Calculated properties

According to HSE06 on r²SCAN geometries, an O atom (bonded to 2 In and 1 Zn at 1.97 to 2.10 Å) in amorphous InGaZnO4 (defect-free, quenched sample 6) (remark: such values missed their lab check; a learned potential made the glass) has a ¹⁷O quadrupole coupling C_Q (eQV_zz/h) of 4.15 MHz.